Calculated properties

## ordered CdS0.625Se0.25Te0.125 (P3m1)
rMS-RPBEl results
remark: doubtful: it includes the strain energy of another functional's geometry
formation energy: -0.52 eV per atom

## Sc2Pr2CaO7 (I4/mmm)
DFT-PBEsol results
net magnetic moment: 0.33 μB per atom

## CoCr3 (Pm-3n), -1.6% [001] uniaxial strain
MEAM (force field) results
volume: 12.1 Å³ per atom

## ordered Ga0.8Al0.2P (R3m), +2.4% (0001) biaxial strain
DFT-r2SCAN results
lattice constant a: 3.946 Å
lattice constant c: 46.77 Å
density: 3.639 g/cm³
mean distance to the nearest neighbour: 2.365 Å
shortest distance from Al to its first shell of neighbours: 2.367 Å
longest distance from Al to its first shell of neighbours: 2.397 Å